crystal; system; functional; remark; shortest adsorbate-to-substrate Cl–Al bond distance [angstrom]
atomic Cl adsorbed on Al-terminated θ-CuAl2(001) precovered with 6.2 C2H5 per nm²; surface cell area 1.46 nm²; rev-vdW-DF2; "the surface itself rearranges; the layer has a lower arrangement that the search missed"; 2.23